Simulation summary

compound  space group  case  method  result
Ge2Ni5S8Sb  #119  dopants far apart  OFR2  density of states within about 0.4 eV of the Fermi level 0.701 states/eV per atom
LiCu2Si (lithium copper silicide)  #225  (110) facet, 6.0-Å-thick slab  DFT-r2SCAN  mean distance to the nearest neighbour 2.403 Å; distance between the film's outermost nuclei 4.935 Å; shortest distance between two atoms 2.310 Å
intermetallic RuRh2Pt6  #12  neutral Ru vacancy, 36-atom simulation cell  DFT-r2SCAN  mean outward shift of the defect site's first shell of neighbours -0.023 Å; largest shift of a host atom 0.046 Å
AlNbO4 (aluminum niobium oxide)  #13  Mg replacing Al, 1 of 8 replaced  DFT-r2SCAN  net spin moment of the cell 0.999 μB; largest spin moment on one atom 0.062 μB